When Fe2Pd3Ni3 (Pmmm) (-3% biaxial strain in the (001) plane, other dimensions held) is calculated with HISS, the density of states within about 0.2 eV of the Fermi energy is 0.239 states/eV per atom, the spin polarisation in the vicinity of the Fermi level is -21.03 % and the largest on-site spin moment is 3.509 μ_B. When ZrCuLa$_{3}$S$_{7}$ (P6$_{3}$) (+1.2% biaxial strain in the (10-10) plane) is calculated with vdW-DF-C09, the calculated bandgap energy is 1.90 eV. When CdLi$_{2}$Ge (Fm$\bar{3}$m) is calculated with LDA, the cell volume per atom is 15.2 Å³ per atom. When HfLi$_{2}$K$_{2}$S$_{4}$ (C2/m) is calculated with PBEsol, the θ$_{D}$ from the mean sound velocity is 320.2 K. We ran PET-MAD-S 1.6 (machine-learned potential) on AgKC$_{2}$ (P4$_{2}$/mmc) and found that its enthalpy of formation is 0.30 eV per atom. We ran MACE-MPA-0 (machine-learned potential) on Sc$_{2}$AgCuBa$_{4}$O$_{8}$ (I4/mmm) and found that its enthalpy of formation is -2.01 eV per atom. We ran HSE06 on Bi$_{5}$V$_{2}$O$_{12}$ (C2/m) (spins alternating (110) planes) and found that its magnetic moment is 0.05 μB/atom. When PbV$_{3}$C (Cmcm) (at 16 GPa) is calculated with r2SCAN, the lattice parameter a is 3.044 angstrom, the cell length b is 10.94 angstrom, the unit-cell parameter c is 7.829 angstrom, the theoretical density is 9.478 g/cm3, the avg. NN distance r$_{NN}$ is 2.130 angstrom and the d$_{min}$(C–first shell) is 1.974 angstrom. We ran AM05 on Ir8Cu (I4/mmm) and found that its density of states within about 0.2 eV of the Fermi energy is 1.138 states/eV per atom. When Lu2Co3NiSi4 (Ibam) (Ibam order with 50% unlike pairs) is calculated with PET-OMat-S (machine-learned potential), the cell volume per atom is 14.3 Å³ per atom. We ran DSH on GeBi2Te4 (R-3m) (+2% biaxial strain in the (10-10) plane, other dimensions held) and found that its calculated bandgap energy is 0.98 eV. As measured, unstrained GeBi2Te4 (R-3m) has a band gap of 0.2 eV (0 K). We ran WC on ordered Mg$_{0.5}$Cd$_{0.5}$Zn$_{2}$Rh$_{4}$Sn (I4/mmm) and found that its density of states within about 0.4 eV of the Fermi energy is 0.374 states/eV per atom.